Simulation summary

Q: What does r2SCAN give for a (100) film of C1 Ca1 Fe1 (≈12-Å-thick layer with the outermost Ca substituted by Sr, indices in the ordered crystal's lattice basis)?
A: The density of states within about 0.2 eV of the Fermi level is 0.498 states/eV per atom.

Q: What does r2SCAN give for Ag3 Al1(001) (space group C2/c) (9.4-Å-thick slab) (remark: doubtful)?
A: The density of states within about 0.2 eV of the Fermi level is 0.298 states/eV per atom.